According to r2SCAN+rVV10, ScBr$_2$I (C2/m) has a ⟨d$_{NN}$⟩ (Sc site, 10-fold coordination) of 3.186 Å.